Formula	Symmetry	System	Theory	Remark	Semilocal ionisation potential IP = E_vac − EV [eV]	χ (semilocal DFT) [eV]
Be₂MgSe₃(100) surface	Cmc2₁, no. 36	against: water	r²SCAN+rVV10	-	6.49	2.53
magnesium hafnate(0001) surface	R3̄, no. 148	-	r²SCAN+rVV10	about 1.4 eV more on a face of like energy	6.01	0.42